First-principles data

formula & case & functional & remark & result \\
\hline
reaction of HCl with Si(OSiH3)2(OH)–OSiH3 (model compound for SiO2) that cleaves the Si–O linkage in aqueous solution & 3 extra explicit H2O, [preassociated etchant] = 1 M, direct route, no adduct & r2SCAN-D4/SMD//B3LYP-D4 & this method missed its lab check & ΔG(separated reactants → reactant complex) at 25 °C 19.8 kJ/mol; relative Gibbs energy of the TS at 25 °C (Si-Cl formation, Si-O cleavage and 2 H transfers, separated reactants = 0) 96.5 kJ/mol; Gibbs free energy of the product complex relative to the separated reactants at 25 °C 65.9 kJ/mol \\
the aqueous cleavage of the Ge-Ge bond of GeH2(GeH3)-GeH3 (a cluster model of germanium) by water (helped by H3PO4) & 3 further explicit waters, etchant at 1 mol/L, direct path with no adduct & ωB97M-V/SMD//B3LYP-D4 & this method missed its lab check & ΔG(separated reactants → reactant complex) at 25 °C 27.6 kJ/mol; free energy of TS1 (forming Ge-O, breaking Ge-Ge) relative to isolated reactants at 25 °C 178.0 kJ/mol; Gibbs energy with respect to the infinitely separated reactants of the intermediate with the bond cleaved and a new group attached to the centre at 25 °C 160.5 kJ/mol; Gibbs free energy of the product complex relative to the separated reactants at 25 °C 44.7 kJ/mol \\
aqueous H2O2 oxidation of the Si–H bond in the SiGe model cluster Si(GeH3)F2–H & 3 more waters included explicitly, 1 mol dm⁻³ etchant, oxidation proceeds stepwise & LC-ωPBE-D3(BJ)/SMD//B3LYP-D4 & this method missed its lab check & ΔG(separated reactants → reactant complex) at 25 °C 30.8 kJ/mol; Gibbs free energy of the first transition state (Si-O bond formation and H transfer) relative to the separated reactants at 25 °C 37.0 kJ/mol; Gibbs energy of the addition intermediate at 25 °C measured from the isolated reactants 35.8 kJ/mol; ΔG(25 °C) for separated reactants → TS2 (Si–H and O–O cleavage with H–O formation and H transfer) 112.5 kJ/mol; Gibbs free energy of the product complex relative to the separated reactants at 25 °C -440.0 kJ/mol \\
aqueous SiF3-OSiF3 + HF + H3O⁺ reaction (Si–O cleavage, SiO2 cluster model) & extra explicit H2O: 3, etchant: 1 mol/L, preassociated, mechanism: associative & ωB97M-V/C-PCM//B3LYP-D4 & this method missed its lab check & ΔG(separated reactants → reactant complex) at 25 °C 45.2 kJ/mol; relative Gibbs energy of intermediate 1 (adduct, 25 °C, separated reactants = 0) 51.4 kJ/mol; ΔG‡(TS2) with respect to the separated reactants for Si–O bond formation at 25 °C 55.4 kJ/mol; G(INT2, adduct) − G(separated reactants) at 25 °C 50.3 kJ/mol; free energy of the H-transfer transition state TS3 relative to the isolated reactants at 25 °C 68.6 kJ/mol; Gibbs free energy change for forming the third intermediate (adduct) from the isolated reactants at 25 °C 45.1 kJ/mol \\
Ge-H cleavage by H2O(l) in GeH3-H & pure water, 3 explicit water molecules added, direct reaction, no adduct formed & LC-ωPBE-D3(BJ)/SMD//B3LYP-D4 & this method missed its lab check & ΔG(separated reactants → reactant complex) at 25 °C 18.0 kJ/mol; transition-state Gibbs energy with respect to the separated reactants at 25 °C (Ge-O bond forming, Ge-H bond breaking, 4 hydrogen transfers) 188.2 kJ/mol; Gibbs free energy of the product complex relative to the separated reactants at 25 °C 19.4 kJ/mol \\
cleavage of the Si–H bond in the Si(SiH3)(OH)2–H cluster model of silicon by F⁻ in aqueous solution & associative attack at 1 molar etchant, with 3 more water molecules included explicitly & PBE0-D3(BJ)/SMD//B3LYP-D4 & this method missed its lab check & ΔG(separated reactants → reactant complex) at 25 °C 8.5 kJ/mol; Gibbs free energy of the first transition state (Si-F bond formation) relative to the separated reactants at 25 °C 37.7 kJ/mol; relative Gibbs energy of intermediate 1 (adduct, 25 °C, separated reactants = 0) 30.1 kJ/mol; Gibbs free energy of TS2 (Si–H bond cleavage) relative to the separated reactants at 25 °C 59.1 kJ/mol; Gibbs free energy of the second intermediate (bond cleaved, new group on the central atom) relative to the separated reactants at 25 °C 55.5 kJ/mol; free energy of the H-transfer transition state TS3 relative to the isolated reactants at 25 °C 65.5 kJ/mol \\
the aqueous cleavage of the Zr-N bond of Zr(OH)3-NH2 (a cluster model of the oxidised surface of a nitride of Zr) by acid hydrolysis with H3O⁺ & 3 further explicit waters, etchant at 1 mol/L, hydrolysis & ωB97M-V/SMD//B3LYP-D4 & this method missed its lab check; includes the metal's uptake of water; the metal may hold too few waters & ΔG(separated reactants → reactant complex) at 25 °C -127.4 kJ/mol; relative Gibbs free energy of the Zr–N cleavage TS at 25 °C (separated reactants = 0) -73.1 kJ/mol; Gibbs free energy of the product complex relative to the separated reactants at 25 °C -112.5 kJ/mol \\
the aqueous cleavage of the Si-C bond of Si(OH)3-CH2SiH3 (a cluster model of SiC or SiCO) by HF2⁻ & 4 further explicit waters, etchant at 1 mol/L, associative path & LC-ωPBE-D3(BJ)/SMD//B3LYP-D4 & this method missed its lab check & ΔG(separated reactants → reactant complex) at 25 °C 9.1 kJ/mol; Gibbs free energy of the first transition state (Si-F bond formation) relative to the separated reactants at 25 °C 63.4 kJ/mol; Gibbs energy of the addition intermediate at 25 °C measured from the isolated reactants 38.2 kJ/mol; Gibbs free energy of TS2 (Si–C bond cleavage with 3 H transfers) relative to the separated reactants at 25 °C 155.4 kJ/mol; Gibbs free energy of the product complex relative to the separated reactants at 25 °C -67.8 kJ/mol \\
aqueous-phase Si–C scission by F⁻ in the Si(OH)3-CH2SiH3 cluster model of SiC or SiCO & no further explicit waters, etchant at 1 mol/L, associative path & DLPNO-CCSD(T)/CBS//B3LYP-D4 plus ωB97M-V/SMD solvation & this method missed its lab check; with so few waters the separated reactants lie too high, so the etchant seems too reactive & ΔG(separated reactants → reactant complex) at 25 °C -35.3 kJ/mol; Gibbs free energy of the first transition state (Si-F bond formation) relative to the separated reactants at 25 °C -10.9 kJ/mol; Gibbs energy of the addition intermediate at 25 °C measured from the isolated reactants -35.8 kJ/mol; G_rel(TS2) at 25 °C (Si–C bond rupture and H transfer, separated reactants = 0) 45.8 kJ/mol; Gibbs free energy of the product complex relative to the separated reactants at 25 °C -115.6 kJ/mol \\
aqueous-phase HF attack cleaving the B–O linkage of a BF2-OSi(OH)3 cluster representing borosilicate glass & associative attack at 1 molar etchant, with 3 more water molecules included explicitly & ωB97M-V/C-PCM//B3LYP-D4 & this method missed its lab check & ΔG(separated reactants → reactant complex) at 25 °C 14.2 kJ/mol; Gibbs energy of the addition intermediate at 25 °C measured from the isolated reactants -37.7 kJ/mol; Gibbs free energy of the product complex relative to the separated reactants at 25 °C -28.1 kJ/mol \\
aqueous-phase attack of the OH⁻ ion that cleaves the Si–N bond of SiF3-NHSiH3 (a cluster representing silicon nitride) & associative attack at 1 molar etchant, with 3 more water molecules included explicitly & PBE0-D3(BJ)/SMD//B3LYP-D4 & this method missed its lab check & ΔG(separated reactants → reactant complex) at 25 °C 5.6 kJ/mol; Gibbs free energy of the first transition state (Si-O bond formation and H transfer) relative to the separated reactants at 25 °C 36.1 kJ/mol; relative Gibbs energy of intermediate 1 (adduct, 25 °C, separated reactants = 0) -68.1 kJ/mol; Gibbs free energy of the second transition state (H transfer) relative to the separated reactants at 25 °C -13.6 kJ/mol; G(INT2, adduct) − G(separated reactants) at 25 °C -18.0 kJ/mol; Gibbs free energy change for forming the third intermediate (adduct) from the isolated reactants at 25 °C -36.0 kJ/mol \\
cleavage of the Si–N bond of the silicon nitride cluster model Si(NH2)2(OH)-NHSiH3 by HCl in aqueous solution & extra explicit H2O: 3, etchant: 1 mol/L, preassociated, mechanism: associative & LC-ωPBE-D3(BJ)/SMD//B3LYP-D4 & this method missed its lab check & ΔG(separated reactants → reactant complex) at 25 °C -34.8 kJ/mol; ΔG‡(TS1) relative to separated reactants (Si–O formation + 3 H transfers, 25 °C) 20.2 kJ/mol; relative Gibbs energy of intermediate 1 (adduct, 25 °C, separated reactants = 0) -86.9 kJ/mol; ΔG‡ of TS2 (3 H transfers) measured from the separated reactants at 25 °C 1.4 kJ/mol; G(INT2, adduct) − G(separated reactants) at 25 °C -55.8 kJ/mol; Gibbs energy of the third activated complex (Si-Cl bond forming) minus the summed Gibbs energies of the individual reactants at 25 °C 17.0 kJ/mol \\
aqueous cleavage of the Ga-O bond of Ga(OH)2(H2O)-OSi(OH)3 (a cluster model of a silicate of Ga) by water & extra explicit H2O: 3, medium: pure water, reaction: hydrolysis & ωB97M-V/C-PCM//B3LYP-D4 & this method missed its lab check; includes the metal's uptake of water; the metal may hold too few waters; forms with a further bridge, which can be much lower, were left out & ΔG(separated reactants → reactant complex) at 25 °C -16.9 kJ/mol; Gibbs free energy of the product complex relative to the separated reactants at 25 °C 5.6 kJ/mol \\
HCl attack on Si(OH)3-OH in water with cleavage of the Si-O bond & extra explicit H2O: 3, etchant: 1 mol/L, preassociated, mechanism: associative & DLPNO-CCSD(T)/CBS//B3LYP-D4 plus ωB97M-V/SMD solvation & this method missed its lab check & ΔG(separated reactants → reactant complex) at 25 °C 12.8 kJ/mol; ΔG‡(TS1) relative to separated reactants (Si–Cl formation + 2 H transfers, 25 °C) 56.1 kJ/mol; Gibbs energy of the addition intermediate at 25 °C measured from the isolated reactants 51.6 kJ/mol; Gibbs free energy of TS2 (Si–O bond cleavage) relative to the separated reactants at 25 °C 70.4 kJ/mol; Gibbs free energy of the product complex relative to the separated reactants at 25 °C 33.6 kJ/mol \\
Si–N bond cleavage by F⁻ in the silicon nitride cluster model SiF3-NHSiH3 in aqueous solution & no further explicit waters, etchant at 1 mol/L, associative path & LC-ωPBE-D3(BJ)/SMD//B3LYP-D4 & this method missed its lab check; with so few waters the separated reactants lie too high, so the etchant seems too reactive & ΔG(separated reactants → reactant complex) at 25 °C -19.3 kJ/mol; Gibbs free energy of the first transition state (Si-F bond formation) relative to the separated reactants at 25 °C -3.5 kJ/mol; Gibbs energy of the addition intermediate at 25 °C measured from the isolated reactants -108.6 kJ/mol; Gibbs free energy of the product complex relative to the separated reactants at 25 °C 125.3 kJ/mol \\
aqueous cleavage of the Si-N bond of Si(NHSiH3)3-NH2 (a cluster model of silicon nitride) by HO2⁻ (keeping its O-O bond) & associative attack at 1 molar etchant, with 3 more water molecules included explicitly & LC-ωPBE-D3(BJ)/SMD//B3LYP-D4 & this method missed its lab check & ΔG(separated reactants → reactant complex) at 25 °C 8.4 kJ/mol; Gibbs free energy of the first transition state (Si-O bond formation) relative to the separated reactants at 25 °C 52.1 kJ/mol; relative Gibbs energy of intermediate 1 (adduct, 25 °C, separated reactants = 0) 33.1 kJ/mol; Gibbs free energy of the second transition state (H transfer) relative to the separated reactants at 25 °C 48.4 kJ/mol; G(INT2, adduct) − G(separated reactants) at 25 °C 13.5 kJ/mol; Gibbs energy of the third activated complex (Si-O bond forming) minus the summed Gibbs energies of the individual reactants at 25 °C 54.6 kJ/mol \\